First-principles data

Sn4Sb3Se (Cmmm, no. 65), Sn-119 Moessbauer spectrometry by r²SCAN+rVV10 → mean isomer shift against CaSnO3 or SnO2 2.72 mm/s
RbNbOBr2Cl2 (C2, no. 5) by r²SCAN+rVV10 shifted to the HSE06 gap → refractive index at long wavelengths 2.01, electronic permittivity 4.04, refractive index at 589 nm 2.11, birefringence at long wavelengths 0.202, birefringence at 589 nm 0.281, Abbe number 12
Y3PtIn3Ge2 (P-62m) by r2SCAN meta-GGA → elastic constant (C11) 115 GPa, elastic constant (C12) 73.9 GPa, elastic constant (C13) 56.4 GPa, elastic constant (C33) 154 GPa, elastic constant (C44) 59.6 GPa
LiEu2(CN2)I3 (Fd-3m, no. 227) by r2SCAN meta-GGA → nearest neighbours (C–N) 1.23 Å, nearest neighbours (Eu–N) 2.60 Å, nearest neighbours (Li–I) 2.92 Å
Cs3RbOs2O8 (P-3m1, no. 164) by r2SCAN meta-GGA → mean spins with what they induce (Os) 2 μB
La4PtN2 (Cmcm, no. 63) by r2SCAN meta-GGA → states at the Fermi level 0.69 per eV per atom
YMn6In6 (Imm2, no. 44) by r2SCAN meta-GGA → nearest neighbours (Mn–Mn) 2.72 Å, nearest neighbours (Mn–In) 2.82 Å, nearest neighbours (Y–In) 3.19 Å
Na3ScAs2Se6 (C2/m) by r2SCAN meta-GGA → electron effective mass 0.52 m_e
Ca3Ga3SbSi2O14 (P321, no. 150) by r2SCAN meta-GGA → bulk modulus 116 GPa
K2NbO3F (I4mm) by r2SCAN meta-GGA → nearest neighbours (Nb–O) 1.82 Å, nearest neighbours (Nb–F) 2.26 Å, nearest neighbours (K–F) 2.60 Å, nearest neighbours (K–O) 2.80 Å
LiNbO3-type PbNiO3 by r²SCAN+U shifted to the HSE06 gap → calculated onset above band gap 0.31 eV, onset of direct absorption at 10 per μm 2.46 eV, direct absorption at 589 nm 6.4 per μm, efficiency of an ideal solar cell 0.5 μm thick by direct absorption 23.0 %
YBiO2S (P2_1/m, no. 11) by r²SCAN shifted to the HSE06 gap+SOC → refractive index at long wavelengths 2.46, electronic permittivity 6.08, refractive index at 589 nm 2.63, birefringence at long wavelengths 0.150, birefringence at 589 nm 0.190, Abbe number 11